When monoclinic Pt$_5$RhSe$_{12}$ [C2/m] is calculated with r2SCAN+rVV10, the states at the Fermi level is 0.20 per eV per atom.
When tetragonal YPt$_6$Ge [P4/mmm] is calculated with r2SCAN, the mean Bader basin volume (Y) is 12.0 Å³, the mean Bader basin volume (Pt) is 17.6 Å³ and the mean Bader basin volume (Ge) is 12.1 Å³.
When triclinic PbWO$_3$(SeO$_3$) [P-1] is calculated with r2SCAN, the elastic constant (C11) is 78.1 GPa, the elastic constant (C12) is 42.6 GPa, the elastic constant (C13) is 28.1 GPa, the elastic constant (C22) is 233 GPa, the elastic constant (C23) is 33.6 GPa and the elastic constant (C33) is 65.0 GPa.
We ran r2SCAN on tetragonal Fr$_2$TlNbO$_4$ [I-4] and found that its distance to the next valence band is 0.75 eV.
When cubic VFeSb [F-43m] is calculated with r2SCAN, the states at the Fermi level per eV per atom of its element (V 3d) is 0.18, the states at the Fermi level per eV per atom of its element (Fe 3d) is 0.39, the states at the Fermi level per eV per atom of its element (Sb 5s) is 0.003 and the states at the Fermi level per eV per atom of its element (Sb 5p) is 0.026.
When orthorhombic NbNi$_2$Pd [Pmmn] is calculated with r2SCAN, the bulk modulus is 223 GPa.
We ran r2SCAN on rhombohedral Yb$_6$TeO$_{12}$ [R-3] and found that its sizes of spin moments (with spin-orbit coupling, Yb) is 0.84 μB.
We ran r2SCAN+rVV10 on tetragonal ThGeS$_4$ [I4$_1$/amd] and found that its volume is 25.6 Å³ per atom.
When rhombohedral LaAg$_3$S$_3$ [R-3] is calculated with HSE06, the calculated least direct gap is 2.25 eV and the calculated band gap with spin-orbit coupling is 2.24 eV.
When triclinic BiClF$_8$ [P-1] is calculated with r2SCAN+rVV10, the formation energy is -1.51 eV per atom.
We ran r2SCAN on tetragonal BaSr$_2$Mg$_2$ [P4/mbm] (remark: metallic, and in good metals electrons carry most of the heat) and found that its bulk over shear modulus is 2.11, its longitudinal sound speed is 3.11 km/s, its transverse sound speed is 1.68 km/s, its mean sound speed is 1.87 km/s, its Debye temperature is 157 K and its minimum lattice thermal conductivity is 0.29 W/(m K).
We ran r2SCAN+rVV10 on tetragonal Ba$_2$CaPt$_4$Bi$_3$ [P-4m2] and found that its mean interband ε2 from 800 to 2500 nm is 25.